KRh2P2 [I4/mmm] by PBEsol with the coupling to phonons => γ 4.02 mJ/(mol K²)
LiScIrAl [F-43m] by PBEsol with the coupling to phonons => γ 8.65 mJ/(mol K²)
Lu2AuN2 [I4/mmm] by PBEsol with the coupling to phonons => γ 2.90 mJ/(mol K²)
orthorhombic LuBC [Cmcm] by PBEsol with the coupling to phonons => γ 1.53 mJ/(mol K²)